According to HSE06, ordered Sr0.8Ca0.2O (I4/m, No. 87) has a calculated band gap of 4.88 eV.

According to r2SCAN, the (11-20) surface of Cu8Al7RhO16 (R-3m) has an E_surf of 1.43 J m⁻².